F6 Ga1 In1 Mn1 (space group P312, no. 149) by DFT-LDA (remark: without LO-TO splitting) => highest Γ-point phonon frequency 524 cm-1
Au2 In1 Ni1 (space group I4/mmm, no. 139) by HSE06 hybrid DFT (remark: without LO-TO splitting) => highest Γ-point phonon frequency 170 cm-1